compound & case & functional & remark & result \\
\hline
bare Ti(0001) & O atom (in CH3O; bonded to C, and to 3 Ti of the surface) of reacted MeOH (split into CH3O (on Ti) and H (on Ti)), coverage 0.84 per nm² & RPBE ΔSCF on r2SCAN+rVV10 geometries & not checked against measurements; other products may be lower & core-level O 1s binding-energy shift (relative to O bonded to H and C in gaseous MeOH, after adding the adsorbate-free surface's work function) -2.40 eV \\
the second transition state in the aqueous cleavage of the Si-N bond of Si(NH2)2(OH)-NHSiH3 (a cluster model of silicon nitride) by HF & 2 further explicit waters, etchant at 1 mol/L, associative path; at this point: H transfer & ωB97M-V/SMD//B3LYP-D4 & - & Si-N Wiberg bond order (bond to the leaving group) 0.74; intrinsic atomic orbital charge on the central Si 1.77 e; intrinsic atomic orbital charge on the leaving N -1.19 e \\